DFT results

compound & symmetry & system & method & remark & result & observed \\
\hline
Co$_{4}$ZrTaSi$_{4}$ & Cmmm & (001) plane strained biaxially by +1.6% & DFT (PBEsol) & - & density of states within about 0.2 eV of the Fermi level 0.475 states/eV per atom; energy relative to the unstrained cell 9.066 meV/atom; mean in-plane stress, positive in tension 6.960 GPa & - \\
copper indium diselenide (CuInSe$_{2}$) & P$\bar{4}$m2 & - & DFT (PBEsol) & doubtful & lattice thermal conductivity along the c axis at 300 K 7.742 W/(m K) & CuInSe2 (chalcopyrite, I-42d): thermal conductivity 0.086 W/(cm K) \\
PdPtNi$_{2}$GeSi & P4mm & - & HSE06 hybrid DFT & - & density of states within about 0.2 eV of the Fermi level 0.114 states/eV per atom; shear modulus (Hill average) 75.87 GPa; Young's modulus (Hill average) 202.7 GPa; elastic constant C11 265.7 GPa; elastic constant C12 176.6 GPa; elastic constant C13 153.3 GPa & - \\
RuIrNiAl3 & P4mm & - & r²SCAN+rVV10 & - & calculated band gap 0.0 eV & - \\
CaZn2GeSi & I-4m2 & - & GAM & - & formation energy 0.1 eV/atom & - \\
ordered CsSrP$_{0.5}$As$_{0.5}$ & P4mm & - & DFT (PBEsol) & - & elastic constant C13 13.74 GPa; elastic constant C33 34.96 GPa; elastic constant C44 4.27 GPa; Poisson's ratio (Hill average) 0.309; longitudinal speed of sound in a polycrystal 2.825 km/s; transverse speed of sound in a polycrystal 1.485 km/s & - \\
MgHfZrPd & P4mm & - & DFT (PBEsol) & - & resistivity at 300 K 19 μΩ cm & - \\
AgCd$_{2}$AlTe$_{4}$ & I$\bar{4}$2m & under 1.5 GPa & HSE06 hybrid DFT & - & calculated smallest direct gap 1.882 eV & - \\
YTlSSe & P$\bar{6}$m2 & under uniaxial strain of -1.2% in the [0001] direction & DFT (PBEsol) & - & volume 26 Å³/atom & - \\
Ge$_{2}$ZnS$_{2}$Te & P3m1 & - & r2SCAN meta-GGA & doubtful: it relaxed to a cell whose proportions differ from the given one's by over 8% & hole mass (harmonic mean over directions) 0.582 m_e; shear modulus (Hill average) 9.82 GPa; Young's modulus (Hill average) 25.39 GPa; elastic constant C11 83.10 GPa; elastic constant C12 37.68 GPa & - \\
Zr4C2SSe & P-6m2 & - & r²SCAN+SOC & - & volume 16 Å³/atom & - \\
Mg3ZnSe4 & Cmmm & - & DFT (PBEsol) & - & lowest optical phonon at the zone centre (negative if imaginary) 45.15 cm⁻¹ & - \\
AgTi$_{4}$ & I4/mmm & - & r²SCAN-L & - & density of states within about 0.2 eV of the Fermi level 1.299 states/eV per atom & - \\
BaPt & P6$_{3}$/mmc & - & r2SCAN meta-GGA & - & formation energy -0.9 eV/atom & - \\
ordered Ba$_{1.5}$Sr$_{0.5}$N$_{2}$Cl & P1 & - & HSE06 hybrid DFT & doubtful: a missing or small moment may come from starting with too little spin, or none & calculated band gap 0.0 eV & - \\
ordered Hf$_{0.5}$Zr$_{0.5}$As$_{0.5}$P$_{0.5}$ & P6$_{3}$mc & - & DFT (PBEsol) & - & volume 19 Å³/atom & - \\